DFT results

DFT-r2SCAN gives Mo on CdSe(0001) an interface energy E_int of 1.17 J m-2.